First-principles data

one adsorbed Si atom on an Pt(111) substrate was studied in DFT-PBEsol (remark: the same calculation in r2SCAN+rVV10 missed its lab check on barriers), where its ΔE_hop, easy direction equals 0.343 eV.